Formula	Space group	Case	Theory	Atomic volume [Å3/atom]
Mn1 Na2 S1 Sn1 Te3	Cm	-	DFT-PBEsol	29.8
O6 Pb3 Sn1	R-3	6 GPa	PBEsol0	13.3
Ge2 Ir1	Fm-3m	-	HISS+SOC	16.9
F6 Li2 Na1 Zn1	Fm-3m	-	WC	13.1
Al8 Co1 Fe1 Mn2	I4/mmm	-	AM05	12.7
Cu2 Hf1 S4 Zn1	I-42m	-	PET-MAD-S 1.6+D3(BJ) (machine-learned potential)	19.3
Au1 Bi3 Cu2 Mg6	Immm	-	BEEF-vdW	23.0
Mg1 Pt4 Y1	F-43m	-	DFT (LDA)	17.3